DFT results

Compound; Space group; Theory; Remark; Frequency of the lowest Γ-point optical mode (negative values denote imaginary frequencies) [1/cm]; Directionally averaged lattice thermal conductivity κ_L at 300 K [W m-1 K-1]; in-plane (⊥ c) lattice thermal conductivity at 300 K [W m-1 K-1]; c-axis κ_lat at 300 K [W m-1 K-1]; Lattice thermal conductivity (κ_xx + κ_yy + κ_zz)/3 at 300 K with one isotope per element [W m-1 K-1]
Pb₄CGe₃; P4̄m2; PET-OMat-S (machine-learned potential); "metallic, and in good metals electrons carry most of the heat; the lattice part leaves out scattering by electrons, so may be too high"; 26.47; 4.196; 4.324; 3.939; 4.236